When LaAgSe2 [#113] is calculated with r2SCAN's bands fitted to HSE06's (with spin-orbit coupling), the SOC-included HSE06 gap of the input bands is 1.90 eV.
When InGa12AlN14 [#146] is calculated with r2SCAN's bands fitted to HSE06's (with spin-orbit coupling), the SOC-included HSE06 gap of the input bands is 2.88 eV.
When CaPbSnTe3 [#44] (temperature: 600, bands: hse06, carriers: holes, doping: 19) is calculated with r2SCAN's bands fitted to HSE06's (with spin-orbit coupling), the SOC-included HSE06 gap of the input bands is 0.74 eV.
When AlPTe4 [P-42c] (temperature: 900, bands: hse06, carriers: electrons, doping: 19) is calculated with r2SCAN's bands fitted to HSE06's (with spin-orbit coupling), the SOC-included HSE06 gap of the input bands is 1.00 eV.
When SrLa2C6 [#4] is calculated with r2SCAN's bands fitted to HSE06's (with spin-orbit coupling), the SOC-included HSE06 gap of the input bands is 1.69 eV.
We ran r2SCAN's bands fitted to HSE06's (with spin-orbit coupling) on ordered Cs0.5Na0.5SnSb [#160] and found that its SOC-included HSE06 gap of the input bands is 0.38 eV.
When Ba2SiSb4 [#122] (temperature: 300, bands: hse06, carriers: electrons, doping: 19) is calculated with r2SCAN's bands fitted to HSE06's (with spin-orbit coupling), the SOC-included HSE06 gap of the input bands is 0.52 eV.
When Sb2Te3 [#164] (temperature: 300, bands: hse06, carriers: holes, doping: 19) is calculated with r2SCAN's bands fitted to HSE06's (with spin-orbit coupling), the SOC-included HSE06 gap of the input bands is 0.16 eV.
We ran r2SCAN's bands fitted to HSE06's (with spin-orbit coupling) on Pb8S11 [#5] (temperature: 300, bands: hse06, carriers: holes, doping: 19) and found that its SOC-included HSE06 gap of the input bands is 0.74 eV.
When MgCdSb4 [C2] is calculated with r2SCAN's bands fitted to HSE06's (with spin-orbit coupling), the SOC-included HSE06 gap of the input bands is 0.89 eV.
When ordered RbGa0.5Al0.5Sn2 [#4] is calculated with r2SCAN's bands fitted to HSE06's (with spin-orbit coupling), the SOC-included HSE06 gap of the input bands is 0.66 eV.
We ran r2SCAN's bands fitted to HSE06's (with spin-orbit coupling) on Cu4TiSe4 [#160] (temperature: 300, bands: hse06, carriers: electrons, doping: 19) and found that its SOC-included HSE06 gap of the input bands is 0.82 eV.